Simulation summary

1. Bi₅La₈As [I-4]: r2SCAN+rVV10 saturation magnetisation μ_0M_s 0.098 T, DOS spin polarization at EF -24 %
2. V3Mn8Al [P3m1]: r²SCAN saturation magnetisation μ_0M_s 0.20 T, DOS spin polarization at EF -38 %
3. Tl3AgMn2Se6 [C2/m]: r²SCAN saturation magnetisation μ_0M_s 0.26 T, DOS spin polarization at EF 40 %
4. ZnCa₂SrBa [P4/mmm]: r²SCAN saturation magnetisation μ_0M_s 0.014 T, DOS spin polarization at EF 31 %
5. CeLuCu2O2Te2 [P4mm]: r²SCAN saturation magnetisation μ_0M_s 0.077 T
6. In₃TlEu₂ [P3m1]: r²SCAN saturation magnetisation μ_0M_s 0.96 T, DOS spin polarization at EF 54 %
7. Sc7Fe2Te2 [Imm2]: r²SCAN saturation magnetisation μ_0M_s 0.058 T, DOS spin polarization at EF -10 %
8. CuNi₅Sb₂ [I4/mmm]: r²SCAN saturation magnetisation μ_0M_s 0.13 T, DOS spin polarization at EF -25 %